crystal	case	method	remark	ε<sub>vert</sub>(+1 → 0) − E<sub>VBM</sub> of 4H-SiC [eV]	reorganisation energy released in charge state 0 after vertical charge transition from +1 [eV]	mass-weighted distortion ΔQ (+1/0) [amu^½ Å]
C dangling bond (backed by three Si) near the interface of nitrided SiO2 on 4H-SiC(11-20)	Δz = 0.8 Å into 4H-SiC from interface 2	HSE06	one site in one model; one charge is only metastable; this method failed its lab check	0.09	0.46	1.0